First-principles data

At the OFR2 level, BeZn4SSe4 [R3m] shows a calculated smallest direct gap of 1.858 eV.
According to r2SCANh, Ag2SiS3 [Cc] (at 6 GPa) has a calculated smallest direct gap of 2.929 eV.
At the hybrid DFT (HSE06) level, Ag1 Cs1 O2 [C2/c] shows a mean distance from the Cs site to its 6 nearest neighbours of 3.147 Å.
According to hybrid DFT (HSE06), Ag1 As1 Sr2 [Fm-3m] (with the lattice vectors of Ba2AgAs) has a calculated band gap of 0.2 eV.
According to hybrid DFT (HSE06), Fr2BaSrF6 [Fm-3m] has a calculated band gap of 7.4 eV.
At the DFT (PBEsol) level, Ba1 F6 Ti1 [R-3m] ([11-20] axis strained by +2.4%, remaining dimensions unchanged) shows an energy relative to the unstrained cell of 2.086 meV/atom and a uniaxial stress, positive in tension of 1.841 GPa.
At the PET-OMat-S (machine-learned potential) level, epsilon-Hf3N2 shows a formation energy of -1.5 eV per atom.
At the evGW0@r2SCAN level, Br4 I2 Rb2 Te1 [C2/m] shows a calculated band gap of 3.1 eV.
According to r2SCAN+rVV10, GeBi2SeTe3 [R3m] (remark: doubtful: the gap is so narrow that the bands may be inverted) has a hole mass (harmonic mean over directions) of 0.280 m_e.
At the HSE06+D3 level, Cl4 Rb1 S1 Ta1 [C2] shows a volume of 30 Å³ per atom.
According to DFT (r2SCAN), Hg4 S2 Se1 Te1 [Cm] (remark: without LO-TO splitting) has a highest zone-center phonon frequency of 254 cm⁻¹.
According to HSEsol, K1 La2 O6 Ru1 [C2/m] (remark: not the ground state; without LO-TO splitting) has a highest zone-center phonon frequency of 725 cm⁻¹.